Computed values

r²SCAN predicts that La6Nd4Ir23 in C2/m has an incompressibility of 191 GPa.